{"compound": "NiPd2RuGe2", "space_group": "P-4m2, no. 115", "system": "+1.5% uniaxial strain along [001]", "method": "HISS", "calculated band gap [eV]": 0.00}
{"compound": "Cr2Ti", "space_group": "Fd-3m, no. 227", "system": "+0.5% uniaxial strain along [111]", "method": "DFT-PBEsol", "remark": "without LO-TO splitting", "highest zone-center phonon [cm-1]": 423}
{"compound": "PdBaSiGe2", "space_group": "I4mm, no. 107", "system": "+3% biaxial strain in the (100) plane, other dimensions held", "method": "DFT-PBEsol", "remark": "without LO-TO splitting", "highest zone-center phonon [cm-1]": 251}
{"compound": "Nb3Ta2CN4", "space_group": "P3m1, no. 156", "method": "DFT (LDA)", "formation energy [eV/atom]": -1.52}
{"compound": "ScBiO4", "space_group": "P2/c", "method": "DFT-PBEsol", "remark": "doubtful", "static dielectric constant": 19.8}
{"compound": "Pt5NiTi", "space_group": "P4/mmm, no. 123", "method": "AM05", "density of states within about 0.2 eV of the Fermi level [states/eV per atom]": 1.498, "spin polarisation near the Fermi level [%]": -17.85, "largest spin moment on one atom [μB]": 0.557}
{"compound": "NbPd2", "space_group": "Immm", "method": "DFT-PBEsol", "transverse speed of sound in a polycrystal [km/s]": 2.823, "elastic Debye temperature [K]": 379.9}
{"compound": "BaCaIr2N2", "space_group": "P-4m2", "method": "DFT-r2SCAN", "resistivity at 300 K [μΩ cm]": 4.9}
{"compound": "Al3CuMg3Ge2", "space_group": "P-62m, no. 189", "method": "DFT-r2SCAN", "formation energy [eV/atom]": -0.19}
{"compound": "InCuIrZr", "space_group": "F-43m, no. 216", "method": "DFT (LDA)", "calculated band gap [eV]": 0.00}
{"compound": "PtIrTi4", "space_group": "P4/mmm, no. 123", "method": "DFT-PBEsol", "bulk modulus [GPa]": 186}
{"compound": "Sr2GeO4", "space_group": "I4/mmm, no. 139", "system": "-1% biaxial strain in the (001) plane", "method": "DFT-HSE06", "calculated band gap [eV]": 4.70}
{"compound": "ordered TiS0.5Se0.5Te", "space_group": "C2, no. 5", "system": "on the lattice of Sn2SSeTe2", "method": "DFT-HSE06", "calculated band gap [eV]": 0.59}
{"compound": "Sr6SbAs2Br3", "space_group": "C2/m, no. 12", "method": "PET-OMat-S+D3(BJ) (machine-learned potential)", "volume [Å³/atom]": 33.5}
{"compound": "In4NP2Sb", "space_group": "P-4m2, no. 115", "method": "DFT-r2SCAN", "remark": "without LO-TO splitting", "highest zone-center phonon [cm-1]": 378}
{"compound": "Nb5Pt", "space_group": "C2/m", "method": "DFT-r2SCAN", "formation energy [eV/atom]": -0.28}